TM gives As4 In7 P3 in R3, no. 146 a calculated maximum bandgap in the neighbourhood of the Fermi energy of 0.304 eV and a calculated HOMO-LUMO gap of 0.304 eV.

r²SCAN gives B1 Cr2 Pt6 in Fm-3m, no. 225 a spin polarisation of the electronic states near the Fermi level of 64.45 %, a shear modulus (VRH average) of 53.86 GPa, a Young's modulus (Voigt–Reuss–Hill average) of 149.5 GPa, an elastic stiffness constant C11 of 299.7 GPa, an elastic stiffness constant C12 of 183.9 GPa and an elastic stiffness constant C44 of 51.35 GPa.

HISS gives the (100) face of ordered Mg0.75Zn0.25O in Imm2, no. 44 (t_film = 7.0 Å) a calculated lowest direct bandgap of 4.628 eV.

TM predicts that the (11-20) face of K1 S2 Ti1 in R3m, no. 160 (t_film = 7.1 Å) has an E_vac − E_CBM of 1.85 eV.

HSE06+D3(BJ) gives Bi replacing Hf in Hf1 Pt2 S6 in R-3, no. 148 (on 1 of 4 sublattice sites) (remark: doubtful) a calculated maximum bandgap in the neighbourhood of the Fermi energy of 0.584 eV and a total magnetic moment per cell of 1 Bohr magnetons.

HSE06 gives a (110)-oriented film of Au4 Mn1 Y1 (approximately 8 Å thick, with Pd on the outermost Au sites) a net magnetization of 0.79 μB/atom.

LDA predicts that cubic perovskite BaRuO3 has a density of states within about 0.4 eV of the Fermi energy of 0.784 states/eV per atom, a spin polarisation of the electronic states near the Fermi level of 1.36 % and a maximum spin magnetic moment on a single atom of 0.549 Bohr magnetons.

r2SCAN+D3(BJ) gives PtTe in R-3m a density of states within about 0.4 eV of the Fermi energy of 0.441 states/eV per atom.